crystal	space group	theory	remark	formation energy [eV/atom]	experiment
Pt3AuZn4	P4/mmm	PBEsol	-	-0.48	-
RuCo6	R-3m	PET-OMat-S (machine-learned potential)	-	0.10	-
LaAuZn2	Cmcm	PBEsol	-	-0.53	-
Ga₅NP₃As	R3m, no. 160	PBEsol	-	-0.26	-
Au₃Ag₅Hf₂	Amm2, no. 38	LDA	-	-0.15	-
Mn₃B₂	P4/mbm, no. 127	PBEsol	-	-0.44	-
BeZn2Hg2Te5	P1	SevenNet-l3i5 (machine-learned potential)	-	-0.33	-
Co₄Ca₂Ge₃P	P4mm, no. 99	MACE-MPA-0 (machine-learned potential)	-	-0.58	-
HfCu₂S₃	P2₁/m, no. 11	MS2	doubtful: it includes the strain energy of another functional's geometry	-0.87	-
Hg₄CdSe₃STe	C222₁, no. 20	PET-OMat-S (machine-learned potential)	-	-0.25	-
CoAc₄Cl₅	Immm, no. 71	PBEsol	-	-1.66	-
HgCdLi₂Cs₂Se₄	C222, no. 21	HSE06	-	-1.10	-
PbSn₃La₄O₄	I4mm, no. 107	rev-vdW-DF2	-	-2.33	-
Al₄PbBaO₈	Pm, no. 6	SCAN	doubtful: it includes the strain energy of another functional's geometry	-3.11	-
Al₂AsSb	Pmc2₁, no. 26	optB88-vdW	-	-0.41	-
Sb₂Te₃	Fdd2, no. 43	PET-MAD-S 1.6 (machine-learned potential)	-	-0.05	Sb2Te3 (rhombohedral, R-3m): formation enthalpy -56.5 kJ/mol (298 K)
Tc₂P₃	C2/m, no. 12	vdW-DF2	doubtful: it includes the strain energy of another functional's geometry	-0.26	-
Ga₅Sr₆N	R3̄c, no. 167	PET-OMat-S (machine-learned potential)	-	-0.51	-
Lu₂MgGe₂	P4/mbm, no. 127	PET-OMAD-S (machine-learned potential)	-	-0.75	-
MgCaP	I4/mmm, no. 139	HSE06	doubtful: it includes the strain energy of another functional's geometry	-0.92	-
Al₄NiPt₂Cu	Pmmm, no. 47	MACE-MPA-0 (machine-learned potential)	doubtful: it relaxed to a cell whose proportions differ from the given one's by over 8%	-0.69	-
AlCu₂LaMg	I4̄m2, no. 119	r2SCAN+SOC	-	-0.25	-
Ni₂Rh₄Ti₂B	I4/mmm, no. 139	r2SCAN	-	-0.66	-
SnWS₄	C2/m, no. 12	LDA	doubtful: it includes the strain energy of another functional's geometry	-0.45	-